Calculated properties

When the reaction CH3CH2OH* + I* → CH3CH2O* + HI* on Cu(111) is calculated with harmonic transition-state theory on RPBE//rev-vdW-DF2 (remark: only an estimate, as no saddle converged), the log10 of the forward rate coefficient in s⁻¹ per surface site at 200 °C, for unit coverages of the reactants is -5.2, the log10 of the forward rate coefficient in s⁻¹ per surface site at 300 °C, for unit coverages of the reactants is -2.1, the log10 of the forward rate coefficient in s⁻¹ per surface site at 400 °C, for unit coverages of the reactants is 0.1 and the log₁₀(k_−1/s⁻¹), reverse step, per site with θ = 1 for each reacting adsorbate, T = 300 °C is 10.8.
We ran harmonic transition-state theory on rev-vdW-DF2 on the reaction Mo(CH2CHCH2)Cp(CO)2* + O* → Mo(CH2CHCH2)Cp(CO)* + CO2* on Mo(321) (remark: this method missed its lab check on barriers; the barrier may be far too high, as the path may not begin at the reactant's lowest pose; only an estimate, as no saddle converged) and found that its log10 of the forward rate coefficient in s⁻¹ per surface site at 200 °C, for unit coverages of the reactants is -27.3, its log10 of the forward rate coefficient in s⁻¹ per surface site at 300 °C, for unit coverages of the reactants is -20.1, its log10 of the forward rate coefficient in s⁻¹ per surface site at 400 °C, for unit coverages of the reactants is -15.0 and its log₁₀(k_−1/s⁻¹), reverse step, per site with θ = 1 for each reacting adsorbate, T = 300 °C is -16.2.